{"compound": "orthorhombic Mg2Hg2SSeTe2", "space_group": "Cmm2, No. 35", "method": "PET-OMAD-S (machine-learned potential)", "remark": "without LO-TO splitting", "highest zone-center phonon frequency [cm⁻¹]": 322}
{"compound": "tetragonal ruthenium hafnium germanide (Ru2HfGe2)", "space_group": "I4/mmm, No. 139", "method": "DFT (PBEsol)", "remark": "without LO-TO splitting", "highest zone-center phonon frequency [cm⁻¹]": 326}